Computed values

V_O with 2 added H near the a-HfO2/a-Al2O3 interface, 0.1 Å deep in a-Al2O3, measured from interface 1
functional: TASK
remark: one site in one model; a metastable level in HSE06; includes a wider rearrangement of the stack; the same calculation in HSE06 missed its lab check
transition level above valence band of amorphous HfO2 (+2/+1): 4.97 eV
transition level above valence band of amorphous HfO2 (+1/0): 1.08 eV

near-interfacial V_O in model 2 of an amorphous HfO2/SiO2 bilayer, both layers amorphous, 1.0 Å deep in a-HfO2, measured from interface 1
functional: DFT-r2SCAN
remark: one site in one model; the same calculation in HSE06 missed its lab check
transition level above valence band of amorphous HfO2 (+1/0): 3.11 eV